Computed values

[WC] NiGe (P213) (remark: doubtful: the average over energy may be far from the value at the Fermi level itself, and can even change the other way): electronic DOS in a window of about ±0.2 eV centered on the Fermi energy = 0.418 states/eV per atom
[HSE12] A7 Sb, under biaxial strain of +1% in the (11-20) plane, other dimensions fixed (remark: doubtful: the k-mesh, or the interpolation on it, may be too coarse): electronic DOS in a window of about ±0.2 eV centered on the Fermi energy = 0.038 states/eV per atom
[BEEF-vdW] Sn₂AsTe (No. 166): electronic DOS in a window of about ±0.2 eV centered on the Fermi energy = 0.631 states/eV per atom
[TASK] VW₂CN₂ (No. 5), P = 5 GPa: electronic DOS in a window of about ±0.2 eV centered on the Fermi energy = 0.328 states/eV per atom
[GGA-PBEsol] CdCo2P2 (I4/mmm), -0.75% biaxial strain in the (100) plane: electronic DOS in a window of about ±0.2 eV centered on the Fermi energy = 0.601 states/eV per atom, elastic strain energy = 1.294 meV per atom, average in-plane stress (σ_xx + σ_yy)/2 (tensile > 0) = -2.075 GPa
[GGA-PBEsol] Zr₂InN (No. 166), in the Ti₂InN lattice: electronic DOS in a window of about ±0.2 eV centered on the Fermi energy = 0.305 states/eV per atom, average electron speed at the Fermi level = 4.804 10⁵ m/s, direction-averaged Drude plasma frequency = 4.083 eV, Drude ħω_p (ab-plane component) = 4.148 eV, bare c-axis plasma frequency ω_p,c = 3.950 eV, orientationally averaged ρλ figure of merit = 17.59 10⁻¹⁶ Ω m²
[LAK] Hf₃GeSn₂ (No. 156): electronic DOS in a window of about ±0.2 eV centered on the Fermi energy = 0.554 states/eV per atom
[HSEsol] TiRu₄ (No. 87): electronic DOS in a window of about ±0.2 eV centered on the Fermi energy = 0.878 states/eV per atom